Computed values

Task: estimate the r²SCAN result for ScZrSb [I4/mmm, No. 139].
Answer: mean interband ε″ (800–2500 nm) 29

Task: estimate the r²SCAN result for Y7Sn3C2 [I4/mmm, No. 139].
Answer: mean interband ε″ (800–2500 nm) 16

Task: estimate the r²SCAN result for zirconium disilicide (ZrSi2) [Cmmm, No. 65].
Answer: mean interband ε″ (800–2500 nm) 33

Q: What does r²SCAN give for Pd3PtGa [Pnma, No. 62]?
A: The mean interband ε″ (800–2500 nm) is 54.

Task: estimate the r²SCAN result for Ba2Au7Zn [P-4m2, No. 115].
Answer: mean interband ε″ (800–2500 nm) 26

Q: What does r²SCAN give for ordered Mg0.2Zn0.8Pt [P4/mmm, No. 123]?
A: The mean interband ε″ (800–2500 nm) is 20.

Task: estimate the r²SCAN result for YRhGe2 [Immm, No. 71].
Answer: mean interband ε″ (800–2500 nm) 26

Q: What does r²SCAN give for Sc3Zr3CuTe2 [P-62m, No. 189]?
A: The mean interband ε″ (800–2500 nm) is 24.